Computed values

HSE run on BaSi4O9 in P-6c2, H-for-O substitution (HO) (3-fold site), 1 in 18 finished: calculated widest gap near the Fermi level = 5.204 eV, calculated gap between filled and empty levels = 0.617 eV, net spin moment of the cell = 1 μB, largest spin moment on one atom = 0.068 μB
DFT-LDA run on GaNiV4C2 in P-6m2, Sn-for-Ga substitution (Sn_Ga), 1 in 4 (remark: doubtful: it includes the strain energy of another functional's geometry) finished: substitution energy = 0.8 eV
PET-OMAD-S (machine-learned potential) run on BaGeP2 in I-42d (remark: without LO-TO splitting) finished: highest zone-center phonon frequency = 366 cm-1
r²SCAN run on RuTl2Cl2Br4 (1 1 0) in C2/m, 11.3 Å film finished: mean distance to the nearest neighbour = 2.618 Å, distance between the film's outermost nuclei = 8.880 Å, shortest distance between two atoms = 2.291 Å
r2SCAN+SOC run on PdSrGe3 in I4mm, Cu-for-Pd substitution (CuPd), 1 in 5 finished: density of states within about 0.4 eV of the Fermi level = 0.305 states/eV per atom
PET-OMat-S (machine-learned potential) run on VKCl6 in F-43m finished: shear modulus (Hill average) = 3.39 GPa, Young's modulus (Hill average) = 8.77 GPa, elastic constant C11 = 10.61 GPa, elastic constant C12 = 5.40 GPa, elastic constant C44 = 4.04 GPa, Poisson's ratio (Hill average) = 0.295
GGA-PBEsol run on CsNaLi4Bi2 in P3m1 finished: density = 4.097 g/cm³, mean distance to the nearest neighbour = 2.942 Å, lattice constant a = 4.871 Å, lattice constant c = 11.87 Å, mean distance from Na to its 6 nearest neighbours = 3.304 Å, mean distance from Li to its 6 nearest neighbours = 2.895 Å
rev-vdW-DF2 run on Sb2STe2 in P2/m finished: density = 5.826 g/cm³, mean distance to the nearest neighbour = 2.843 Å, lattice constant a = 7.182 Å, lattice constant b = 4.179 Å, lattice constant c = 10.26 Å, β of the conventional cell = 100.8 °
vdW-DF-cx run on PtZrSSe3 in Pm, neutral antisite Pt on the Zr sublattice (PtZr), 24-atom cell, from the pure elements (remark: doubtful: it includes the strain energy of another functional's geometry) finished: formation energy = 3.1 eV
r²SCAN run on chalcopyrite cadmium tin phosphide finished: lattice constant a = 5.937 Å, lattice constant c = 11.59 Å; vs expt.: a = 5.9 Å
vdW-DF-cx run on CsCl-type CaPd in Pm-3m finished: density of states within about 0.2 eV of the Fermi level = 0.389 states/eV per atom
GGA-PBEsol run on NbTa11 in Cmmm finished: elastic Debye temperature = 263.8 K
r2SCAN+D3(BJ) run on Mo5S7SeTe2 in Cm finished: formation energy = -0.9 eV/atom
r²SCAN run on beta-yttrium pyrosilicate, Mo-for-Si substitution (MoSi), 1 in 6 finished: net spin moment of the cell = 2 μB, largest spin moment on one atom = 1.076 μB
TASK run on Mo2S2SeTe in C2/m, 2D sheet, 2 layers finished: ionization energy = 5.6 eV
optB88-vdW run on Bi3PS3 in P21/m finished: calculated widest gap near the Fermi level = 0.464 eV, calculated gap between filled and empty levels = 0.464 eV